First-principles data

DLPNO-CCSD(T)/CBS//B3LYP-D4 plus ωB97M-V/SMD solvation predicts that the aqueous cleavage of the Si-O bond of Si(OH)3-OCH3 (a cluster model of deposited SiO2) by HF2⁻ (3 further explicit waters, etchant at 1 mol/L, associative path) (remark: this method missed its lab check) has a free energy of activation ΔG_act (25 °C, max. rise from reactants or any prior minimum) of 60.6 kJ mol⁻¹ and a log10 k (Eyring, per bond, k in s⁻¹, 25 °C, 1 M etchant) of 2.2.
DFT-PBEsol gives an antimony atom occupying a gallium lattice site in α-gallium(III) oxide (neutral) a radial distance R of the 3 nearest O atoms from Sb of 2.15 Å, a k_stretch(Sb–O) for the 3 nearest O atoms of 5.2 eV/Å², an antimony–oxygen separation for the 4th to 6th closest neighbouring oxygen atoms of 2.26 Å and a bond-stretching force constant k between Sb and its 4th through 6th closest O atoms of 2.1 eV/Å².
harmonic transition-state theory on optB88-vdW//rev-vdW-DF2 gives the elementary step CH2NH* + * → CHNH* + H* on Rh(111) (remark: the same calculation in rev-vdW-DF2 missed its lab check on barriers) a lg(k_fwd/s⁻¹) at 200 °C of 8.6, a lg(k_fwd/s⁻¹) at 300 °C of 9.4, a lg(k_fwd/s⁻¹) at 400 °C of 10.0, a common logarithm of the rate constant of the back reaction in s⁻¹ per site, at 300 °C and unit coverages of 6.8 and a common logarithm of the reaction probability per molecule striking the surface from the gas at 300 °C of 0.0.
DFT-HSE06 gives a gallium–nitrogen divacancy in wurtzite gallium(III) nitride in No. 186 (charge +3, spin 3/2, about Cs symmetry, nucleus: Ga with 4 N at 1.93 to 1.95 Å, 1.93 Å from the atom with the most spin, mean of 2 alike) (remark: a state with opposed spins is lower; the ground state is unsure) a ⁶⁹Ga quadrupole coupling constant of -9.46 MHz, an EFG asymmetry parameter η of 0.50, a Voronoi atomic spin population ρ of -0.004 electrons, a s-projected spin magnetization within the atom's PAW sphere of -0.006 electrons, a spin-up minus spin-down p occupation in the atom's PAW sphere of -0.011 electrons and a d-orbital spin population in the atom's PAW sphere of 0.010 electrons.
r2SCAN-D4//rev-vdW-DF2 gives solid Ru(C6H8)(C6H6) (C6H8 has SMILES C1=CCCC=C1) (molecular crystal, space group P212121, 4 formula units per primitive cell) (remark: the same calculation in rev-vdW-DF2 missed its lab check on differences between like compounds) a vibrationless sublimation energy Δ_subE at 0 K of 92.0 kJ mol⁻¹, a subl. enthalpy (298 K) of 86.0 kJ mol⁻¹ and a ΔE_disp (D4 part of the static sublimation energy) of 58.3 kJ mol⁻¹.
ωB97M-V//ωB97X-D3(BJ) gives gas-phase cleavage of the parent ion MoFCl⁺ into the fragment ion MoCl⁺ and atomic F (remark: not checked against measurements) a dissociation energy at 0 K of 4.35 eV.
DFT-r2SCAN predicts that O at the coincidence interface of Rh(111) with Ti(0001) (one solute atom per 1.00 nm², matched at 16:13 surface cells, rotated by 13.9°, Ti strained by 1.6% and 1.6%) (remark: not checked against measurements; an idealized interface, with no sites tried inside the Ti; a lower structure may exist; the conductor would break within itself first) has a free-surface segregation energy from an interstitial site in bulk Rh (negative if bound), solute on the Rh fracture surface of -3.22 eV.
DFT (LDA) gives lanthanum-doped wurtzite GaN (8.33% of cation sites) (stress-free, one quasi-random Ga44La4N48 cell, single domain) (remark: not checked against measurements) a piezoelectric tensor component e33 of 0.99 C/m2, a piezoelectric tensor component e31 of -0.53 C/m2, a piezoelectric tensor component e15 of -0.40 C/m2 and an effective e31 of a clamped film of -0.84 C/m2.